InGa4P4Sb (No. 160), +1% uniaxial strain along [0001] by PBEsol => unit cell dimension a 3.994 Å, lattice constant c 49.67 Å, theoretical density 4.641 g/cm³, nearest-neighbor distance averaged over all atoms 2.406 Å, distance from indium to the closest atom in its first coordination shell 2.500 Å, first-shell In bond distance (max.) 2.555 Å